DFT results

| Formula | System | Functional | Remark | ¹³C Fermi contact term a [MHz] | Axial component b of the carbon-13 hyperfine tensor (A∥ = a + 2b) [MHz] | Voronoi spin population of the atom [electrons] |
|---|---|---|---|---|---|---|
| 4H-carborundum | Co(i), 4H polytype, charge 0, spin 1/2, about Cs symmetry, nucleus: C with 4 Si at 1.82 to 1.99 Å and 1 Co at 1.98 Å, 1.98 Å from the atom with the most spin, mean of 2 alike | DD-PBE0 on HSE06 geometries | this charge is never the stable one | 2.47 | 6.32 | 0.066 |